crystal  symmetry  case  method  remark  result
amorphous oxide of Ga and Zn in the atomic ratio 1:5  -  Zn atom (bonded to 4 O; 3.87 Å from the defect) at an O vacancy (charge +2; the missing O was bonded to 1 Ga and 3 Zn; nearest metals Ga at 2.0 Å, Zn at 2.1 Å, Zn at 2.6 Å, Zn at 2.7 Å and Ga at 3.2 Å)  DFT (r2SCAN)  such values missed their lab check; a learned potential made the glass  ⁶⁷Zn quadrupole coupling constant (C_Q) 26.8 MHz; electric-field-gradient (EFG) asymmetry η 0.30
one Sb adatom at the A step of Rh(111), the step with a square microfacet  -  -  transition-state theory on RPBE with PBEsol's prefactor  the same calculation in r2SCAN+rVV10 missed its lab check on barriers  jump rate per path over the step edge to the lower terrace at 25 °C 7900 s⁻¹; jump rate per path over the step edge to the lower terrace at 100 °C 380000 s⁻¹; jump rate per path over the step edge to the lower terrace at 250 °C 3.2e+07 s⁻¹; jump rate per path over the step edge to the lower terrace at 400 °C 3.7e+08 s⁻¹
Zn_Hf point defect close to the interface of amorphous HfO2 on amorphous InGa3Zn2O8  -  5.6 Å into the amorphous HfO2 from interface 2, at a site bonded to 7 O  hybrid DFT (HSE06)  one site in one model; includes a wider rearrangement of the stack; involves a charge at which the stack's own anions bond to each other; not converged with the cell's size; this method missed its lab check; includes rebonding  offset ΔQ of the potential energy minima in the configuration coordinate diagram, 0/-2 13.6 amu^½ Å
Ge–Si oxidation reaction between HO2⁻ and the Ge(SiH3)F2–SiH3 molecular cluster model of SiGe in aqueous solution  -  3 further explicit waters, etchant at 1 mol/L, a second alternative to the lowest path found, multistep oxidation  ωB97M-V/SMD//B3LYP-D4  this method missed its lab check; rough, as a constrained structure stands in for a saddle; ωB97M-V's barriers for Ge and SiGe are far above those from measured etch rates  overall free-energy barrier ΔG‡ (25 °C, largest climb from the reactants or any earlier minimum) 61.2 kJ/mol
ruthenium  P63/mmc  (0001) cleavage through a layer of interstitial H, 5.26 H per nm² or 1 per 3 primitive cells of the plane, neutral cell, cut between atomic planes 2.13 Å apart  r2SCAN+rVV10 on r2SCAN geometries  not checked against measurements  change in rigid work of separation per H atom relative to the pure crystal -1.09 eV; maximum traction under rigid separation (estimated at the r2SCAN peak-traction opening) 37.7 GPa; estimated change in peak cohesive stress (σ_max − σ_max,pure)/σ_max,pure at the r2SCAN peak-traction opening -10.2 %
Ge dangling bond back-bonded to three Ge atoms near the GeO2/Ge(001) interface  -  1.5 Å into the Ge from interface 2, total charge 0, reaction: Ge• + H2O → Ge-OH + H  hybrid DFT (HSE06)  one path at one site in one model; the end is hardly a minimum; not checked against measurements  energy of the final state relative to the initial state 1.68 eV
magnesium aluminate spinel  Fd-3m  Mn dopant on an Al site  hybrid DFT (HSE06)  this method missed its lab check  highest stable defect charge state 1 e; lower limit of the stable charge states -1 e
bilayer of a-ZrO2 on top of a-Al2O3  -  Zr atom (bonded to 6 O at 2.04 to 2.35 Å; 2.3 Å from the defect's centre; 4.2 Å into the amorphous ZrO2 from the interface) at an O vacancy (charge 0; 5.6 Å into the amorphous ZrO2 from the interface) in a stack  HSE06 ΔSCF  atoms' shifts narrowly missed their lab check; one small model of the interface  ΔEB(Zr 3d) relative to the same atom in the defect-free system -1.73 eV
InGaZnO4 glass  -  reaction Ga-O + NH3 → Ga-NH2 + H-O of one molecule with one Ga-O bond, at one 2 Å bond picked for a low transition state, with the attacked Ga bonded to 5 O, and the leaving O to 2 Ga and 2 In at angles of 93°, 100° and 121° to the bond  PBE0-D3(BJ) on r2SCAN+rVV10 geometries  barely checked against measurements; a learned potential made the glass; other bonds change too; probably about 0.2 eV too low, to judge by coupled cluster on molecules; the search is unsure in glasses with a metal; the attacked bond doesn't fully break  relative TS energy ΔETS (w.r.t. the gas-phase reactant and guest-free glass) 0.30 eV
amorphous In-Ga-Zn oxide (In:Ga:Zn = 1:1:4)  -  O atom (bonded to 2 Ga and 2 Zn; to 2 Ga and 1 Zn without the defect; 3.27 Å from the defect) at an O vacancy (charge 0; the missing O was bonded to 2 Ga and 2 Zn; nearest metals Ga at 1.5 Å, Ga at 1.6 Å, Zn at 2.5 Å, Zn at 2.8 Å and Zn at 3.3 Å)  LAK on r2SCAN geometries  such values missed their lab check; a learned potential made the glass; includes a lasting rearrangement of the glass  C_Q(¹⁷O) 3.81 MHz
TaN(001)/a-Al2O3/TaN(001) stack with 4.8 extra O atoms per nm²  -  N atom (bonded to 6 Ta at 2.18 to 2.29 Å; 3.2 Å from the defect's centre; 4.4 Å into the electrode from the electrode's outer plane) at an N vacancy (4.4 Å into the electrode from the electrode's outer plane) in a stack  r2SCAN ΔSCF  atoms' shifts narrowly missed their lab check; one small model of the interface; the stack has a lower, rebuilt form  ΔEB(N 1s) relative to the same atom in the defect-free system -0.40 eV
clean TiN(100) surface  -  ordered monolayer of the sulfonic acid C4H10O3S (R-SO3H → RSO3* + ½ H2, R = butyl), 3.74 molecules per nm², 1 per cell  BEEF-vdW on rev-vdW-DF2 geometries  not checked against measurements  ΔE_rxn per molecule (vs uncoated surface + gas, negative if favourable) -2.50 eV; substrate work function before coating 3.15 eV
amorphous oxide of In and Ga in the atomic ratio 3:1  -  Ga atom (neighbours O at 1.82, 1.85 and 1.86 Å; H at 1.56 Å; nearest metal Ga at 3.01 Å; 1.56 Å from the defect) at an O vacancy holding two H (charge +2; as one H on metal and a hydroxyl; the missing O was bonded to 2 In and 2 Ga; nearest metals Ga at 1.8 Å, In at 2.4 Å, Ga at 2.4 Å, In at 2.4 Å and Ga at 3.4 Å)  DFT (r2SCAN)  not checked against measurements; a learned potential made the glass; without the cell's charged background, about 0.2 eV higher per unit of positive charge; with the core hole its sign may differ  initial-state Ga 1s core-level binding energy shift relative to the Ga average in the defect-free film -0.04 eV; Ga 1s binding energy shift without final-state effects, relative to the same atom in the absence of the defect 0.07 eV
BN  F-43m  interstitial Sb, in the lowest form on its migration path  hybrid DFT (HSE06)  a rival form or path lies close; not checked against measurements  min eig(Pij), elastic dipole tensor, q = -1, EF − E_VBM = 0 (positive for expansion) 48.4 eV; median eigenvalue of Pij for q = -1 and EF = Ev (positive = lattice expansion) 68.7 eV; maximum eigenvalue of the elastic dipole tensor Pij for q = -1 and EF = E_VBM (positive = expansive) 101.8 eV
amorphous In-Ga-Zn-O (In:Ga:Zn = 2:1:1)  -  Zn atom (bonded to 4 O; 3.36 Å from the defect) at an O vacancy with one H 2.1 Å away (charge -1; as H on metal; the missing O was bonded to 2 Ga and 1 Zn; the metals nearest to the vacant site are Ga at 1.6 Å, Zn at 1.9 Å, Ga at 1.9 Å, Ga at 2.7 Å and Zn at 3.4 Å)  HSE06 on r2SCAN geometries  such values missed their lab check; a learned potential made the glass; it may ionize in a larger cell; metals trap two of the electrons, and in HSE06 such forms are almost never as stable as charge +1  ⁶⁷Zn quadrupole coupling constant (C_Q) -8.1 MHz
layered hexagonal (held flat) ZnO with Al on 4.17% of the cation sites and compensating vacancies on 2.08% of the cation sites  -  stress-free, one quasi-random Zn45Al2O48 cell  HSE06 on r2SCAN+rVV10 geometries  not checked against measurements  VBO vs. wurtzite phase, anion-site alignment -0.37 eV; conduction band minimum relative to that of the wurtzite phase, anion-aligned 0.04 eV
gaseous CuF(hfac)  -  name: fluoro(hexafluoroacetylacetonato)copper  binary-encounter-Bethe (BEB) theory on Hartree-Fock orbitals with an ωB97M-V threshold  not checked against measurements  maximum total electron ionization cross section σ_max 17.5 Å²; position of the maximum in the electron ionisation cross-section 121 eV
reactant complex of the gas-phase protolysis Ta((CH3)3CN)(N(CH3)2)3 + (CH3)2NNH2 → Ta(CH3N(CH3)NH)((CH3)3CN)(N(CH3)2)2 + HN(CH3)2  -  singlet  PW6B95-D3(BJ)//ωB97X-D3(BJ)  not checked against measurements  relative enthalpy at 298 K (vs. separated reactants) -40.4 kJ/mol
surface decomposition of CH2N* to CH2* + N* on the Al termination of Ni2Al3(10-11)  -  -  harmonic transition-state theory on r2SCAN+rVV10//rev-vdW-DF2  the same calculation in rev-vdW-DF2 missed its lab check on barriers; a structure isn't fully relaxed  base-10 logarithm of the forward reaction rate constant in s⁻¹ at 200 °C 4.2; base-10 logarithm of the forward reaction rate constant in s⁻¹ at 300 °C 5.9; base-10 logarithm of the forward reaction rate constant in s⁻¹ at 400 °C 7.1; lg(k_rev/s⁻¹) at 300 °C, site-normalised, unit coverages -6.5
a free-standing (001) film of 6 cation layers cut from tetragonal (P42/nmc) ZrO2  -  indexed on a 3.6 × 3.6 × 5.2 Å cell, with 1 NH3 taken up on each face per 26 Å² cell  r2SCAN on r2SCAN+rVV10 geometries  not checked against measurements; the film left that phase as it relaxed, and what it became depends on the search; sensitive to the arrangement of H  magnitude of the vacuum-level offset between the two faces 0.00 eV
monoclinic hafnium oxide  P21/c  Si dopant on a Hf site adjacent to a vacant O site, on the O site with 3 Hf neighbours at a mean 2.08 Å, net spin 0 μB at charge +2 and 1 μB at charge +1  DFT (r2SCAN)  one charge is never the lowest (negative U); the host also self-traps holes; such barriers missed their lab check, and real ones can be far lower  classical thermal barrier for hole capture from the 1D configuration-coordinate model, starting charge state +1 1.06 eV; hole capture barrier from Marcus theory (initial charge state +1) 0.94 eV
substitutional V on the Ta site in amorphous TaB2  -  mean over sites  RPBE on r2SCAN geometries  not checked against measurements; a learned potential made the glass; sites were chosen for an easy hop of the host's atom  attractive interaction energy with a neighbouring Ta vacancy (negative if repulsive) -0.16 eV; migration barrier into a neighboring Ta vacancy 1.26 eV; vacancy-mechanism activation energy referenced to Ta self-diffusion, ΔEm − Eb with Eb positive for attraction -0.41 eV
cobalt  P63/mmc  (0001) cleavage through a layer of substitutional Hf on Co sites, 4.78 Hf per nm² or 1 per 4 primitive cells of the plane, neutral cell, cut between atomic planes 1.98 Å apart  r2SCAN+rVV10 on rescaled PBEsol geometries  the same calculation in PBEsol missed its lab check  segregation energy per Hf atom from the bulk to the relaxed fracture surface (negative for an embrittler) -0.74 eV; relaxed (W_sep − W_sep,pure)/W_sep,pure -11.0 %
t-phase ZrO2 (P42/nmc) doped with 3.12% La (cation-site basis) and 1.56% H (anion-site basis)  -  stress-free, one quasi-random Zr31LaO63H cell  r2SCAN+rVV10  not checked against measurements  mean electronic dielectric constant 5.10